With PBE0@PBE, we obtain for a sheet of AsI6Sb (R3) (layer number N = 1) a calculated VBM–CBM gap of 3.37 eV. Calculations on a sheet of 1T-HfS2 (P-3m1) (layer number N = 1) with DFT (LDA) yield a formation energy per atom of -1.65 eV per atom. Calculations on NbPt2Si3 (Pmc21) with DFT-r2SCAN yield an a-axis length of 3.556 angstrom, a cell length b of 9.363 angstrom and a c-axis lattice parameter of 5.515 angstrom. With PET-OMat-S (machine-learned potential), we obtain for the (10-10) surface of wurtzite SiGe (P63mc) (6.8 Å film, hydrogen-capped) a γ (relative to bulk and molecular H2) of 0.141 J/m². With DFT-PBEsol, we obtain for ordered HfSi0.5Sn0.5 (P21/m) a mean density of states in a window of roughly ±0.2 eV centred on EF of 0.386 states/eV per atom. With vdW-DF-cx, we obtain for ordered Sn0.375Si0.625 (I-42m) a mean density of states in a window of roughly ±0.4 eV centred on EF of 0.432 states/eV per atom. Calculations on BiKNaNbO6 (F-43m) with DFT-r2SCAN (remark: doubtful: the cell and its end members may not have kept one structure) yield a mixing enthalpy with respect to Fm-3m K2BiNbO6 and Fm-3m Na2BiNbO6 of 2.068 meV/atom. Calculations on ordered In0.5Ga0.5P (Cm) with DFT-PBEsol yield a formation energy per atom of -0.17 eV per atom. Calculations on Zn2STe (P3m1) with revPBE yield a volume per atom of 26.2 Å3/atom. With DFT-PBEsol, we obtain for Ge2O6Sn (C2) an electron effective mass of 0.38 m₀. Calculations on CaGeO5Sn (C2/c) with DFT (LDA) yield a formation energy per atom of -2.36 eV per atom. With r²SCAN+D3(BJ)-ATM, we obtain for the (110) surface of chalcopyrite CuAlSe2 (I-42d) (8.0 Å film) an ionization potential of 5.47 eV.